Computed values

r²SCAN+rVV10 run on Ru (0001), bare, reaction Ir(MeCp)(chd) → Ir(chd)* + MeCp* (Ir(MeCp)(chd) = (1,3-cyclohexadiene)(methylcyclopentadienyl)iridium), 1.01 nm² cell (remark: crowded by its periodic images) finished: Bader charge of the reacting Ru atom at the transition state = 0.03 e, Bader charge of the reacting Ir atom at the transition state = 0.15 e